Simulation summary

With r²SCAN+rVV10 shifted to the HSE06 gap, we obtain for AlNS2Cl4 [Pnma] a n (E ∥ a, λ = 589 nm) of 1.77, a refractive index at 589 nm for light polarized along b of 1.75 and a refractive index at 589 nm for light polarized along c of 2.99.
Calculations on Ca5AsN5 [Pbcm] with r²SCAN shifted to the HSE06 gap yield a n (E ∥ a, λ = 589 nm) of 2.36, a refractive index at 589 nm for light polarized along b of 2.41 and a refractive index at 589 nm for light polarized along c of 2.35.
Calculations on SmLaRb2O4 [P2/m] with r²SCAN shifted to the HSE06 gap yield a refractive index n for 589 nm light polarised normal to (001) of 1.82, a refractive index at 589 nm for light polarized along b of 1.91 and a n (E ∥ a, λ = 589 nm) of 1.91.
Calculations on Ca3Cu3(AsO4)4 [C2] with r²SCAN shifted to the HSE06 gap yield a principal refractive index at 589 nm (axis inclined 12° to c) of 1.73, a refractive index at 589 nm for light polarized along b of 1.77 and an index of refraction at 15° to the a-axis for a wavelength of 589 nm of 1.82.
With r²SCAN shifted to the HSE06 gap, we obtain for PuRbCs2O5 [Immm] a n (E ∥ a, λ = 589 nm) of 2.05, a refractive index at 589 nm for light polarized along b of 1.99 and a refractive index at 589 nm for light polarized along c of 2.03.
Calculations on LuHS [P-6m2] with r²SCAN shifted to the HSE06 gap yield a refractive index at 589 nm (E ⊥ c) of 2.82 and a refractive index at 589 nm for light polarized along c of 2.77.
Calculations on KIn2PuBr6 [R3] with r²SCAN+rVV10 shifted to the HSE06 gap yield a refractive index at 589 nm (E ⊥ c) of 1.93 and a refractive index at 589 nm for light polarized along c of 1.90.
With r²SCAN+U shifted to the HSE06 gap, we obtain for CrZnP2O7 [P-1] a principal refractive index at 589 nm (axis inclined 34° to c) of 1.68, a n(589 nm) at 39° from the b axis of 1.71 and an index of refraction at 37° to the a-axis for a wavelength of 589 nm of 1.73.
With r²SCAN shifted to the HSE06 gap, we obtain for Zn3AgF8 [Cm] a refractive index at 589 nm for light polarized along b of 1.60, a principal refractive index at 589 nm (axis inclined 36° to c) of 1.65 and an index of refraction at 43° to the a-axis for a wavelength of 589 nm of 1.94.
Calculations on monoclinic Pb2KBr5 with r²SCAN+rVV10 shifted to the HSE06 gap yield a refractive index at 589 nm for light polarized along b of 2.27, a principal refractive index at 589 nm (axis inclined 39° to c) of 2.28 and an index of refraction at 39° to the a-axis for a wavelength of 589 nm of 2.29. Experiment gives it a refractive index of 2.247 (monoclinic, at 630 nm, greatest principal value).
Calculations on LuLaBa3S6 [R-3c] with r²SCAN+rVV10 shifted to the HSE06 gap yield a refractive index at 589 nm (E ⊥ c) of 2.37 and a refractive index at 589 nm for light polarized along c of 2.50.
With r²SCAN+rVV10 shifted to the HSE06 gap, we obtain for Sn3CaCl8 [R-3m] a refractive index at 589 nm (E ⊥ c) of 2.16 and a refractive index at 589 nm for light polarized along c of 2.03.
With r²SCAN+U+rVV10 shifted to the HSE06 gap, we obtain for CrSn3Br2Cl6 [C2/m] a principal refractive index at 589 nm (axis inclined 39° to c) of 2.16, a refractive index at 589 nm for light polarized along b of 2.25 and an index of refraction at 36° to the a-axis for a wavelength of 589 nm of 2.31.
With r²SCAN+rVV10 shifted to the HSE06 gap, we obtain for C24H14 [P21/c] an index of refraction at 25° to the a-axis for a wavelength of 589 nm of 0.62, a principal refractive index at 589 nm (axis inclined 26° to c) of 1.96 and a refractive index at 589 nm for light polarized along b of 2.06.
Calculations on NaCsPo [P4/nmm] with r²SCAN+rVV10 shifted to the HSE06 gap yield a refractive index at 589 nm (E ⊥ c) of 2.43 and a refractive index at 589 nm for light polarized along c of 2.42.
With r²SCAN+rVV10 shifted to the HSE06 gap, we obtain for RbNaRhCl6 [P312] a refractive index at 589 nm (E ⊥ c) of 1.86 and a refractive index at 589 nm for light polarized along c of 2.20.
With r²SCAN+rVV10 shifted to the HSE06 gap, we obtain for C9H11NO5 [P21] a refractive index at 589 nm for light polarized along b of 1.59, a principal refractive index at 589 nm (axis inclined 33° to c) of 1.62 and an index of refraction at 15° to the a-axis for a wavelength of 589 nm of 1.67.
Calculations on Rb2Cs2P2O7 [C2/m] with r²SCAN shifted to the HSE06 gap yield a n (λ = 589 nm, E nearly ⊥ ab) of 1.61, a refractive index at 589 nm for light polarized along b of 1.61 and an index of refraction at 8° to the a-axis for a wavelength of 589 nm of 1.62.
Calculations on LiNH3I [Cmc2_1] with r²SCAN+rVV10 shifted to the HSE06 gap yield a n (E ∥ a, λ = 589 nm) of 1.76, a refractive index at 589 nm for light polarized along b of 1.75 and a refractive index at 589 nm for light polarized along c of 1.72.
With r²SCAN shifted to the HSE06 gap, we obtain for LiPbGaF6 [P312] a refractive index at 589 nm (E ⊥ c) of 1.59 and a refractive index at 589 nm for light polarized along c of 1.60.
With r²SCAN+rVV10 shifted to the HSE06 gap, we obtain for IBrCl [P1] a refractive index n for 589 nm light polarised nearly normal to the b–c plane of 2.04, a principal refractive index at 589 nm (axis inclined 34° to c) of 2.80 and a n(589 nm) at 46° from the b axis of 4.13.
With r²SCAN shifted to the HSE06 gap, we obtain for RuRb4H6 [R-3c] a refractive index at 589 nm (E ⊥ c) of 1.95 and a refractive index at 589 nm for light polarized along c of 1.94.
Calculations on CoAsS [Pmn21] with r²SCAN shifted to the HSE06 gap yield a n (E ∥ a, λ = 589 nm) of 5.35, a refractive index at 589 nm for light polarized along b of 5.17 and a refractive index at 589 nm for light polarized along c of 4.87.
With r²SCAN+rVV10 shifted to the HSE06 gap, we obtain for SnY2Se4 [Cmcm] a n (E ∥ a, λ = 589 nm) of 3.35, a refractive index at 589 nm for light polarized along b of 3.38 and a refractive index at 589 nm for light polarized along c of 3.19.